DFT results

[PBEsol] Pb4Sn3S7 [R3m]: lattice constant a = 4.123 Å, lattice constant c = 70.72 Å
[r2SCAN] 211 MAX phase vanadium aluminum carbide, Zr dopant on a vanadium site, 1 out of 16: lattice constant a = 2.910 Å, lattice constant c = 13.24 Å, mean distance from the doped site to its 3 nearest neighbours = 2.195 Å, change in volume per atom = 2.844 %
[r2SCAN] LaV2Si2C [P4/mmm], Al dopant on a Si site, 1 out of 8: lattice constant a = 4.072 Å, lattice constant c = 5.642 Å, mean distance from the doped site to its 5 nearest neighbours = 2.604 Å, change in volume per atom = 0.950 %
[r2SCAN] ordered K2.5Li0.5Sb [R-3m]: lattice constant a = 5.988 Å, lattice constant c = 29.27 Å
[r2SCAN] ordered In1.5Ga1.5S4 [Imm2]: lattice constant a = 7.356 Å, lattice constant b = 7.736 Å, lattice constant c = 10.56 Å
[r2SCAN] Ta2GeO6 [Cc]: lattice constant a = 16.90 Å, lattice constant b = 4.856 Å, lattice constant c = 5.547 Å
[r2SCAN] zinc diarsenide [P4_32_12], In dopant on a Zn site, 1 out of 16: lattice constant a = 5.407 Å, lattice constant c = 19.40 Å, mean distance from the doped site to its 4 nearest neighbours = 2.636 Å, change in volume per atom = 1.354 %
[HSE06] NbSi7N8O4 [P1], far configuration: lattice constant a = 7.353 Å, lattice constant b = 7.475 Å, lattice constant c = 9.141 Å, shortest distance between the two Nb atoms = 4.906 Å
[r2SCAN] ordered NbAs0.125P0.875 [Cmm2]: lattice constant a = 6.696 Å, lattice constant b = 6.717 Å, lattice constant c = 11.47 Å
[r2SCAN] ordered K2CuAs0.5Sb0.5 [Amm2]: lattice constant a = 6.131 Å, lattice constant b = 10.30 Å, lattice constant c = 7.650 Å
[r2SCAN] Pt2Pd7 [P-62m]: lattice constant a = 7.652 Å, lattice constant c = 2.695 Å, density = 13.79 g/cm³, mean distance to the nearest neighbour = 2.670 Å, shortest distance between two atoms = 2.650 Å
[PBEsol] Ru-Co-Al compound RuCoAl [F-43m]: lattice constant a = 5.654 Å
[r2SCAN] Ca-La-Cu compound Ca2LaCu [P4mm], Au dopant on a Cu site, 1 out of 8: lattice constant a = 3.667 Å, lattice constant c = 9.686 Å, mean distance from the doped site to its 8 nearest neighbours = 3.142 Å, change in volume per atom = 0.573 %
[r2SCAN] ordered Mg0.75Cd0.125Zn0.125O [Cmmm], Ca dopant on a Mg site (site 2 of 2), 1 out of 12: lattice constant a = 6.139 Å, lattice constant b = 17.40 Å, lattice constant c = 3.058 Å, mean distance from the doped site to its 6 nearest neighbours = 2.243 Å, change in volume per atom = 2.874 %
[r2SCAN] Ti3Pt2Si3 (titanium platinum silicide) [Cmcm], Nb dopant on a Ti site (15-fold site), 1 out of 18: lattice constant a = 3.812 Å, lattice constant b = 10.07 Å, lattice constant c = 12.55 Å, mean distance from the doped site to its 15 nearest neighbours = 3.013 Å, change in volume per atom = 0.120 %
[r2SCAN] Rh2O3(II)-type iron(III) oxide, Ni dopant on a Fe site, 1 out of 16 (remark: doubtful: the run may have ended in a false, metastable or unconverged electronic or spin state): lattice constant a = 7.224 Å, lattice constant b = 4.976 Å, lattice constant c = 5.146 Å, mean distance from the doped site to its 6 nearest neighbours = 2.046 Å, change in volume per atom = -7.700 %
[r2SCAN] Sn2Se3 [R-3c]: lattice constant a = 7.004 Å, lattice constant c = 19.65 Å, density = 5.661 g/cm³, mean distance to the nearest neighbour = 2.781 Å, shortest distance between two atoms = 2.781 Å
[r2SCAN] L12 titanium trialuminide [Pm-3m]: lattice constant a = 3.954 Å, density = 3.461 g/cm³, mean distance to the nearest neighbour = 2.796 Å, mean distance from Ti to its 12 nearest neighbours = 2.796 Å [measured: a = 3.967 Å (metastable L1_2, AuCu3 type, made by mechanical alloying); TiAl3 (I4/mmm): density 3.4 g/cm³]
[r2SCAN] ordered W0.2Mo0.8N [P-6m2], P dopant on a N site (site 3 of 3), 1 out of 20: lattice constant a = 2.885 Å, lattice constant c = 14.38 Å, mean distance from the doped site to its 6 nearest neighbours = 2.341 Å, change in volume per atom = 2.602 %
[HSE06] calcium pyroniobate [C2/m]: lattice constant a = 6.749 Å, lattice constant b = 9.695 Å, lattice constant c = 5.482 Å, density = 3.567 g/cm³, mean distance to the nearest neighbour = 1.930 Å, β of the conventional cell = 101.1 ° [measured: Ca2Nb2O7 (P21): density 4.39 g/cm³]
[r2SCAN] InGa3AsSb3 [R3m]: lattice constant a = 4.333 Å, lattice constant c = 42.61 Å
[r2SCAN] Pb7SnS6Se2 [P2/m]: lattice constant a = 7.359 Å, lattice constant b = 4.247 Å, lattice constant c = 14.10 Å
[r²SCAN+rVV10] ordered PtS0.25Se0.75Te [Pm]: lattice constant a = 5.308 Å, lattice constant b = 3.869 Å, lattice constant c = 13.37 Å
[r2SCAN] ordered Si0.5Ge0.1Sn0.4 [Imm2]: lattice constant a = 4.181 Å, lattice constant b = 4.187 Å, lattice constant c = 29.66 Å